Calculated properties

hydroxylated monoclinic HfO2(-111) surface (2.3 terminal OH/nm², 2.3 bridging OH/nm²), surface O atom (bonded to 3 Hf, and to Hf of the adsorbate; 1.3 Å below the adsorbate-free surface's top heavy atom) beside the adsorbed product of the step O-Hf(NMe2)3* + H2O → O-Hf(NMe2)2(OH)* + HNMe2 (earlier: Hf(NMe2)4 binds at O-H and loses NMe2 as HNMe2), surface coverage 0.76 nm⁻² by r2SCAN ΔSCF on r2SCAN+rVV10 geometries (remark: its lab check passed, but had no case like this; the product may have lower forms) -> core-level O 1s binding energy (from the vacuum level of the adsorbate-free surface, calibrated to one measured line) 535.25 eV, core-level O 1s binding-energy shift (relative to the substrate's own line) 0.04 eV, initial-state part of the O 1s shift (relative to the substrate's own line) -0.03 eV, final-state (screening) part of the O 1s shift (relative to the substrate's own line) 0.07 eV
second intermediate species in Si–N bond rupture via HF attack on Si(NH2)3-NHSiH3 (a molecular model of silicon nitride) in water, 3 further explicit waters, etchant at 1 mol/L, associative path; at this point: adduct by B3LYP-D4/C-PCM -> Si-N distance (bond to the leaving group) 1.864 Å, Si-F distance (new bond) 1.711 Å, angle between the new bond and the bond to the leaving group 89 degrees
a-InGaZnO4 (cooling rate 3 K/ps), In atom (bonded to 5 O; 3.74 Å from the defect) at interstitial H (charge -1; as H on metal; nearest metals In at 1.7 Å, Zn at 2.5 Å, Ga at 2.7 Å, Ga at 2.7 Å and Ga at 3.6 Å) by HSE06 on r2SCAN geometries (remark: such values missed their lab check, which had only other elements; a learned potential made the glass; usually not the lowest form at this charge; includes a lasting rearrangement of the glass) -> quadrupole coupling C_Q of ¹¹⁵In 315 MHz
the gas-phase ion-pair formation e⁻ + CHFCl2 → CFCl2⁺ + H⁻ + e⁻ by r2SCAN-D4//ωB97X-D3(BJ) (remark: not checked against measurements) -> thermochemical threshold energy at 0 K 11.41 eV
alpha-aluminum(III) oxide, (C_Al–F_O) defect complex, ground-state configuration in each charge state by DD-r2SCAN (remark: not checked against measurements) -> transition level above valence band (+2/+1) 5.26 eV, pressure coefficient of the transition level's height above the valence band (+2/+1) -18 meV/GPa, pressure coefficient of the transition level's depth below the conduction band (+2/+1) 69 meV/GPa
magnesium- and tantalum-codoped wurtzite AlN, with 25% and 12.5% of cation sites occupied, respectively, (0001) thin film under +3% biaxial strain, one quasirandom Al30Mg12Ta6N48 supercell by GGA-PBEsol (remark: not checked against measurements) -> static permittivity perpendicular to c (at fixed strain) 9.97, static permittivity along c (at fixed strain) 14.97
isolated neutral Pd–In diatomic system, most stable electronic state found, E = 0 for the dissociated atoms by scalar-relativistic MP2 (remark: not checked against measurements) -> interaction energy (0.9 Å apart) 390.3 eV, interaction energy (1 Å apart) 251.4 eV, interaction energy (1.1 Å apart) 163.6 eV, interaction energy (1.2 Å apart) 107.3 eV, interaction energy (1.3 Å apart) 69.30 eV, interaction energy (1.4 Å apart) 43.64 eV
the reaction CC(O)O* → CO2* + C* on Mo(321) by r2SCAN+rVV10//rev-vdW-DF2 (remark: the same calculation in rev-vdW-DF2 missed its lab check; the saddle has no imaginary mode on a rigid slab; the barrier may be too low, as DFT didn't follow the whole path) -> activation barrier from the adsorbed reactant 1.00 eV
amorphous Ga-Zn oxide (Ga:Zn = 2:1), Ga atom (neighbours O at 1.83, 1.88, 2.03 and 2.03 Å; H at 1.72 Å; nearest metal Ga at 2.84 Å; 1.72 Å from the defect) at an O vacancy holding one H (charge 0; as H on metal; the missing O was bonded to 3 Ga; nearest metals Ga at 1.7 Å, Ga at 1.9 Å, Ga at 2.2 Å, Zn at 3.1 Å and Ga at 3.1 Å) by r²SCAN (remark: a learned potential made the glass; this form is never the stable one in HSE06) -> net s spin on the atom (in its PAW sphere) 0.023 electrons, net p spin on the atom (in its PAW sphere) 0.036 electrons, net d spin on the atom (in its PAW sphere) 0.009 electrons
beta-trisilicon tetranitride, N_Si, ground-state configuration in each charge state by DD-r2SCAN (remark: not checked against measurements) -> transition level above valence band (0/-1) 2.88 eV, pressure coefficient of the transition level's height above the valence band (0/-1) 47 meV/GPa, pressure coefficient of the transition level's depth below the conduction band (0/-1) -33 meV/GPa
encounter complex of TaCl5 and SiCl2 preceding the gas-phase insertion that yields Ta(SiCl3)Cl4, 2S+1 = 1 by PBE0-D3(BJ)//ωB97X-D3(BJ) (remark: not checked against measurements) -> enthalpy at 298 K relative to the separated reactants -56.1 kJ/mol
ferroelectric orthorhombic zirconium(IV) oxide, P_i by r2SCAN with HSE06 band edges (remark: a lower state may be missing; the host's gap may be too narrow) -> transition level above valence band (+3/+1) 3.51 eV, transition level below conduction band (+3/+1) 1.99 eV
wolfram (W) [Im-3m, no. 229], Sc_W by r²SCAN -> relaxation volume (216-site supercell) 2.5 Å³, distance from the defect atom to the nearest W atom 2.79 Å, Bader charge of the Sc defect atom 1.40 e
freestanding Hf0.5Zr0.5O2 membrane with (001) faces and 6 cation layers, derived from the polar oIII polymorph (Pca2_1), spontaneous polarization along c, Hf and Zr on alternating atomic planes, 1 F⁻ per 26 Å² added at the positive surface with an equal number of O exchanged for F at the negative one by r2SCAN+rVV10 (remark: not checked against measurements) -> surface energy (mean of both faces, relative to the crystal and free HF and H2O at 0 K) 1.3 J/m2, energy relative to the bulk monoclinic (P21/c) phase and free HF and H2O at 0 K 388.6 meV per cation, energy of the crystal that it was cut from relative to the bulk monoclinic (P21/c) phase 39.3 meV per cation, vacuum level at the polarization's positive face minus that at its negative face -0.94 eV
hydrogen-passivated Si(100)-2×1 surface with one hydrogen atom on each dimer atom, etch step H2O2(g) → H2O (near the surface, with no covalent bond to it) + O (on the site's own Si and its neighbour Si), with the surface's Si-Si parted (the first reaction of H2O2 near the Si-O back bond of (*O)(*Si)(*SiH)SiH; O inserted in one of its back bonds), A_cell = 1.18 nm² by HSE06-D3(BJ)//r2SCAN+rVV10 (remark: not checked against measurements) -> adsorption energy before reaction (negative if bound) -0.30 eV, reaction energy (from the separated reactants to the product) -5.65 eV
rearranged form of bare C54-TiSi2(001), removal of one surface atom as Ti(g), 1.57 nm² slab cell by RPBE//r2SCAN+rVV10 (remark: not checked against measurements; an upper bound) -> removal energy (at the easiest site found, with any ligands taken from the surface) 6.46 eV
monoclinic (P21/c) ZrO2 with Ce on 6.25% of the cation sites, clamped to the polar phase's (001) plane at 0% biaxial strain, in its own lowest orientation, one quasi-random Zr30Ce2O64 cell by HSE06 on r2SCAN+rVV10 geometries (remark: not checked against measurements) -> highest filled level relative to the polar Pca21 film's (aligned at the anions) -0.09 eV, lowest empty level relative to the polar Pca21 film's (aligned at the anions) 0.11 eV
gas-phase dissociative ionization e⁻ + NiCl2(thf) → NiCl2 + THF⁺ + 2 e⁻, thf: tetrahydrofuran by B2GP-PLYP-D3(BJ)//ωB97X-D3(BJ) (remark: not checked against measurements) -> thermochemical threshold energy at 0 K 10.49 eV
Al(C2H5)Cl* fragmentation step giving AlCl* + C2H5* on an Al3Sc(111) slab with an Al/Sc mixed termination by harmonic transition-state theory on optB88-vdW//rev-vdW-DF2 (remark: the same calculation in rev-vdW-DF2 missed its lab check on barriers) -> log10 of the forward rate constant in s⁻¹ (200 °C) 0.1, log10 of the forward rate constant in s⁻¹ (300 °C) 2.2, log10 of the forward rate constant in s⁻¹ (400 °C) 3.6, log10 of the backward rate constant in s⁻¹ (300 °C, per site at unit coverages) 6.1
As-doped wurtzite GaN (2.08% anion substitution), unstrained Ga48N47As supercell by HSE (remark: not checked against measurements) -> lattice constant a 3.201 Å, lattice constant c 5.207 Å
Cu [Fm-3m], jump of one solute Ga atom into a neighboring Cu vacancy, 2.53 Å jump with fractional vector 0, 0.5, 0.5 by RPBE + a wind-force scattering model (remark: the same calculation in r2SCAN missed its lab check) -> electron-wind coefficient K, the wind's effective charge times the resistivity (negative if pushed along the electron flow) (current along the jump) -181 μΩ cm
gaseous LaFCl2, name: dichlorofluorolanthanum by ωB97M-V without VV10//ωB97X-D3(BJ) -> dipole moment 2.43 D
PtCl2(CO)2 + CH3OH → Pt(CH3O)Cl(CO)2 + HCl TS (protolysis, gas phase), step 1 of 2 along the singlet reaction coordinate by ωB97X-D3(BJ) -> H-Cl distance (bond that the reaction forms) 2.01 Å, H-Cl Mayer bond order (bond that the reaction forms) 0.18
a-GaZnO (Ga:Zn = 1:5), Zn atom (neighbours O at 1.89, 1.94 and 2.03 Å; nearest metal Zn at 2.83 Å; 1.94 Å from the defect) at an O vacancy (charge +1; the missing O was bonded to 1 Ga and 2 Zn; nearest metals Ga at 1.8 Å, Zn at 1.9 Å, Zn at 2.0 Å, Zn at 3.2 Å and Ga at 3.2 Å) by LAK on r2SCAN geometries (remark: a learned potential made the glass; this form is never the stable one in HSE06) -> net s spin on the atom (in its PAW sphere) 0.026 electrons, net p spin on the atom (in its PAW sphere) 0.033 electrons, net d spin on the atom (in its PAW sphere) 0.009 electrons